DFT results

V2CuGa [Pmmm]; r²SCAN; nearest neighbours (V–V): 2.51 Å; nearest neighbours (Cu–Ga): 2.54 Å
trigonal BeTlSbCl6 [P3]; r²SCAN+rVV10 shifted to the HSE06 gap; refractive index at 589 nm (across c): 1.98; refractive index at 589 nm (along c): 1.89
monoclinic PdMn2Cl8 [C2/m]; r²SCAN+U+rVV10; distance to the next valence band of its spin: 0.00 eV
rhombohedral Ga6CuRuBa2 [R-3m]; r²SCAN; energy of formation: -0.40 eV/atom
monoclinic Sc3Y2S7 [C2/m]; r²SCAN; states at the Fermi level per eV per atom of its element (Y 4d): 0.14; states at the Fermi level per eV per atom of its element (Sc 3d): 0.33; states at the Fermi level per eV per atom of its element (S 3p): 0.020
rhombohedral MnZr4P6O24 [R-3]; r²SCAN+U; net moment: 0.14 μB/atom
PbFePtO6 [P-3]; r²SCAN; nearest neighbours (Fe–O): 1.81 Å; nearest neighbours (Pt–O): 1.97 Å; nearest neighbours (Pb–O): 2.22 Å
Ni4BP [C2/c]; r²SCAN; mean Bader charge (Ni): 0.15 e; mean Bader charge (B): -0.21 e; mean Bader charge (P): -0.38 e
MgV2Pd9 [P4/mmm]; r²SCAN; states at the Fermi level: 0.80 per eV per atom
Ca3PCl3 perovskite; r²SCAN+rVV10; bulk over shear modulus: 1.47; longitudinal sound speed: 6.06 km/s; transverse sound speed: 3.62 km/s; mean sound speed: 4.00 km/s; Debye temperature: 403 K; minimum lattice thermal conductivity: 0.85 W/(m K)
monoclinic InSc2Ge [P2_1/m]; r²SCAN; field gradient Vzz (In): -13.8 ×10²¹ V/m²; field gradient's asymmetry (In): 0.74; quadrupole coupling size (In): 257 MHz; highest NQR line (In): 40.8 MHz; field gradient Vzz (Ge): 5.71 ×10²¹ V/m²; field gradient's asymmetry (Ge): 0.31
Tb2Ni12As7 [P-6]; r²SCAN; energy of formation: -0.56 eV/atom